HISS run on H atom in an interstitial position near the boundary between orthorhombic HfO₂(100) and amorphous SiO₂, at a depth of 4.0 Å inside orthorhombic HfO₂ measured from interface 2, with 1 O bond(s) in the +1 charge state and 3 Hf bond(s) in the -2 charge state (remark: one site in one model; a metastable level in HSE06; the H stays a proton, with its electrons on the stack's own atoms; the same calculation in HSE06 missed its lab check) finished: trap level Et(+1/0) referenced to EV of orthorhombic HfO₂ = 5.95 eV, trap level Et(0/-1) referenced to EV of orthorhombic HfO₂ = 2.92 eV